## monoclinic Sc3Co6AlIn2 (C2/m, No. 12)
r²SCAN results
formation enthalpy: -0.19 eV atom⁻¹